Simulation summary

When an isolated [100] nanowire with a diameter of 0.46 nm, made of niobium (Im-3m) (3 atoms per repeat) is calculated with RPBE on rescaled r2SCAN geometries (remark: functionals differ widely on its moments), the g(EF), electronic density of states per atom at the Fermi level is 1.36 states/(eV atom).

We ran r2SCAN+rVV10 on a free-standing (010) film of 9 cation layers cut from β (C2/m) Ga2O3 (indexed on a 12.2 × 3.0 × 5.8 Å cell, bare) (remark: not checked against measurements) and found that its out-of-plane distance between metal-ion layers 1 and 2, numbered from each free surface and averaged over the two is 1.737 Å.

We ran PBEsol on (K,Nb)-substituted perovskite CaTiO3 with 4 K_Ca and 4 Nb_Ti in a 8-f.u. cell (one quasi-random cell, stress-free) (remark: not checked against measurements; the perovskite cell's tilts and polarity may come from its cation order) and found that its ΔE vs. 0.5 CaTiO3 (perovskite) + 0.5 KNbO3 (perovskite) is 167.4 meV per formula unit.

When Al on Ge's site next to Y on Ge's site in α-quartz GeO2 (P3121) (charge -1, spin 1/2, about C1 symmetry, nucleus: Ge with 4 O at 1.72 to 1.75 Å, 3.09 Å from the atom with the most spin) is calculated with HSE06, the ⁷³Ge quadrupolar coupling constant is 23.3 MHz, the asymmetry parameter η is 0.69, the Voronoi spin population of the atom is -0.002 electrons and the p contribution to the site's PAW-sphere spin magnetisation is -0.001 electrons.

We ran r2SCAN on an Ar interstitial in cobalt disilicide (Fm-3m) (most stable site, Ar takes a site of Co and pushes that atom out, Ar next to 8 Si and 1 Co, host Co displaced off the lattice sites, Ar taken from Ar gas) (remark: not checked against measurements) and found that its energy of solution ΔE_sol (ZPE not included) is 7.58 eV and its E_sol (with ZPE) is 7.61 eV.

When the bimolecular gas-phase exchange MoF5 + SiH2I2 → MoF4I + SiH2FI is calculated with PBE0-D3(BJ)//ωB97X-D3(BJ) (remark: not checked against measurements), the enthalpic barrier at 298 K from infinitely separated reactants along the doublet reaction path is 10.3 kJ mol⁻¹.

We ran rev-vdW-DF2 on the band of the O-H stretch of weakly hydrogen-bonded OH bonded to Hf and Si (one mode per cell) at the reacting site after the step B-O-H* + Hf(NMe2)4 → B-O-Hf(NMe2)3* + HNMe2 (earlier: BCl3 binds at O-H and loses Cl as HCl, then H2O replaces the grafted group's Cl with OH, releasing HCl (twice)) on α-cristobalite SiO2(101) surface with 4.9 single silanol groups per nm² (1.6 nm² cell) (remark: the product may have lower forms) and found that its average length of the stretching bonds is 0.985 Å.

When an In atom (bonded to 6 O; 3.37 Å from the defect) at an O vacancy holding one H (charge -1; as H on metal; the missing O was bonded to 3 In; nearest metals In at 1.4 Å, In at 2.2 Å, In at 2.6 Å, In at 3.6 Å and Ga at 3.8 Å) in amorphous 4:1:1 indium-gallium-zinc oxide is calculated with LAK on r2SCAN geometries (remark: such values missed their lab check, which had only other elements; a learned potential made the glass; metals trap two of the electrons, and in HSE06 such forms are almost never as stable as charge +1; includes a lasting rearrangement of the glass), the ¹¹⁵In nuclear quadrupole coupling constant (C_Q) is -159 MHz.

We ran LAK on r2SCAN geometries on an O atom (bonded to 3 In and 1 Ga; 3.62 Å from the defect) at an O vacancy (charge +2; the missing O was bonded to 2 Ga; nearest metals Ga at 1.9 Å, Ga at 2.7 Å, Ga at 2.8 Å, In at 2.8 Å and Ga at 3.1 Å) in amorphous In-Ga-O with In:Ga = 1:2 (remark: such values missed their lab check; a learned potential made the glass; the sign means little, as η is near 1) and found that its electric quadrupole coupling constant C_Q of the O-17 nucleus is -2.05 MHz.

We ran LAK on r2SCAN geometries on a Ga atom (bonded to 4 O; 2.76 Å from the defect) at interstitial H (charge +1; as a hydroxyl; nearest metals Zn at 2.4 Å, Zn at 2.4 Å, Zn at 2.6 Å, Ga at 2.8 Å and Zn at 2.8 Å) in amorphous 1:3:6 indium-gallium-zinc oxide (remark: such values missed their lab check; a learned potential made the glass; includes a lasting rearrangement of the glass) and found that its ⁷¹Ga NMR quadrupolar coupling parameter C_Q is -8.1 MHz.

We ran DD-RSH-CAM on interstitial Zn in InAlP2 (P-4m2) (remark: this charge state isn't settled) and found that its shortest Zn–P bond length, q = +2 is 2.41 Å, its shortest Zn–P bond length, q = +1 is 2.43 Å and its shortest Zn–Al bond length, q = 0 is 2.55 Å.

We ran HSE06 on a substitutional As impurity at the Se site in ordered Mg0.25Zn0.75Se (P-43m) (an ordered alloy) and found that its shortest As–Se bond length, q = +2 is 2.41 Å, its off-center distance of the As dopant, charge state +2 is 1.04 Å, its shortest As–Zn bond length, q = +1 is 2.42 Å, its off-center distance of the As dopant, charge state +1 is 0.77 Å, its shortest As–Zn bond length, q = 0 is 2.43 Å and its off-center distance of the As dopant, charge state 0 is 0.17 Å.

When a suspended (001)-oriented film, 0.59 nm in thickness, of tantalum arsenide (I4_1md) (4 atomic layers, unlike faces with the top one Ta-terminated, with 8.4 O atoms/nm² adsorbed in an ordered layer on the top face) is calculated with PBEsol on rescaled r2SCAN geometries (remark: this method missed its lab check on elements' work functions), the average work function of the top and bottom surfaces is 5.10 eV.

When the band of the antisymmetric N-C stretch of CH3 bonded to N (the highest in wavenumber of 3 such; one mode per cell) at the reacting site after the step Ti(NMe2)4 → Ti(NMe2)3* + NMe2* on bare (0001)-oriented Ru (1.0 nm² cell) is calculated with rev-vdW-DF2 (remark: the product may have lower forms), the average length of the stretching bonds is 1.449 Å.

We ran LDA on a 5-layer MoSe2 stack with AbA CaC AbA BcB CaC stacking (sites lettered from the bottom, anions in capitals) (remark: not checked against measurements) and found that its change in average atomic-site electrostatic potential from layer 1 to layer 2 (numbered from the bottom up) is 78.3 mV, its change in average atomic-site electrostatic potential from layer 2 to layer 3 (numbered from the bottom up) is -65.6 mV, its change in average atomic-site electrostatic potential from layer 3 to layer 4 (numbered from the bottom up) is -68.3 mV and its change in average atomic-site electrostatic potential from layer 4 to layer 5 (numbered from the bottom up) is -81.3 mV.

When polar orthorhombic (Pca21) Hf0.5Zr0.5O2 with Sc on 3.12% of the cation sites and H on 1.56% of the anion sites (stress-free, one quasi-random Zr16Hf15ScO63H cell) is calculated with r2SCAN+rVV10, the average transverse effective charge Z*T of Sc is 3.90 e, the average transverse effective charge Z*T of Hf is 5.24 e, the average transverse effective charge Z*T of Zr is 5.32 e, the average transverse effective charge Z*T of O is -2.64 e and the average transverse effective charge Z*T of H is -0.98 e.

We ran HSE06 ΔSCF on r2SCAN+rVV10 geometries on a C atom (bonded to 2 H, C and Al, and to Si of the surface) of intact adsorbed AlEt3 on bare (0001)-oriented β-Si3N4 surface (coverage 0.67 per nm²) (remark: not checked against measurements; the surface is metastable, as it has a lower form; at best metastable, as a reacted form is lower) and found that its binding-energy shift ΔEB of the C 1s level relative to C with 2 H, C and Al as neighbors in gaseous Et3Al is 1.13 eV.

We ran rev-vdW-DF2 on the reaction Si2Cl6* → SiCl2SiCl3* + Cl* on Ni-terminated δ-Ni2Si(100) (axes b < a < c) precovered with 3.8 Cl per nm² (1.05 nm² cell) (remark: this method missed its lab check on clean surfaces' barriers; the layer rearranges into a higher form than its reference, and a lower one may exist; DFT didn't follow the whole path; the clean surface's value is doubtful) and found that its transition-state energy relative to that on the clean surface, both referenced to the gas phase is 0.16 eV.

When MgCp2 adsorbed on W(110), with half a layer of O in threefold hollows (2×1) (coverage 0.88 per nm², intact) is calculated with rev-vdW-DF2 (remark: not checked against measurements; partly dissociated, with a bond stretched by over 18%), the E_ads (negative for stable adsorption) is -1.43 eV.

When a Zn atom (bonded to 5 O and 1 H; to 5 O without the defect; 2.12 Å from the defect) at an O vacancy with one H 2.1 Å away (charge -1; as H on metal; the missing O was bonded to 2 Ga and 1 Zn; the metals nearest to the vacant site are Ga at 1.6 Å, Zn at 1.9 Å, Ga at 1.9 Å, Ga at 2.7 Å and Zn at 3.4 Å) in amorphous 2:1:1 indium-gallium-zinc oxide is calculated with r2SCAN (remark: such values missed their lab check; a learned potential made the glass; it may ionize in a larger cell; metals trap two of the electrons, and in HSE06 such forms are almost never as stable as charge +1), the ⁶⁷Zn quadrupolar coupling constant C_Q is 14.5 MHz and the electric field gradient asymmetry parameter is 0.87.

When an N atom (bonded to 4 Ga at 1.87 to 1.97 Å; 3.1 Å from the defect's centre; 1.7 Å into the GaN from the interface at the Ga face (0001) of GaN) at an N vacancy with added F (charge +2; 1.3 Å into the GaN from the interface at the Ga face (0001) of GaN) in a stack of Al2O3 on (0001) GaN is calculated with HSE06 ΔSCF (remark: atoms' shifts narrowly missed their lab check; one small model of the interface; the glass has partly ordered), the ΔEB(N 1s) relative to the same atom in the defect-free system is 0.99 eV.

When the transition state of the gas-phase protolysis Al(CH3CH(CH3)O)(CH3O)(CH3) + CH3OH → Al(CH3CH(CH3)O)(CH3O)2 + CH4 (singlet path) is calculated with ωB97X-D3(BJ), the breaking Al–C bond length is 2.12 Å, the Mayer bond order of the breaking Al–C bond is 0.70, the breaking H–O bond length is 1.20 Å, the Mayer bond order of the breaking H–O bond is 0.45, the r_Al–O (forming bond) is 1.84 Å and the Al–O Mayer bond order (forming bond) is 0.68.

When Al(CH3)2ClI* → Al(CH3)2Cl* + I* on Al/Cu-terminated η2-CuAl(001) (axes b < c < a) is calculated with r2SCAN+rVV10//rev-vdW-DF2 (remark: this method puts whole depositions too far uphill), the reaction energy relative to isolated adsorbed species, without coadsorbate interactions is -0.44 eV.

When Zn on Al's site in InAl3As4 (P-43m) (an ordered alloy) is calculated with r2SCAN, the Bader charge of the Zn atom in charge state 0 is 0.60 e and the Bader charge of the Zn atom in charge state -1 is 0.60 e.